Crystal  Functional  Remark  Static relative permittivity
glassy Y0.61Zr0.39O1.7  r²SCAN  a learned potential made the glass  18.8
glassy Ta0.74Al0.16Zr0.1O2.29  r²SCAN  a learned potential made the glass  16.7
glassy hafnium zirconium aluminum oxynitride (Zr/(Hf+Zr+Al) = 0.35, Al/(Hf+Zr+Al) = 0.22, N/(N+O) = 0.06)  r²SCAN  a learned potential made the glass  18.4
glassy Hf0.37Ti0.37Al0.26O1.87  r²SCAN  a learned potential made the glass  18.9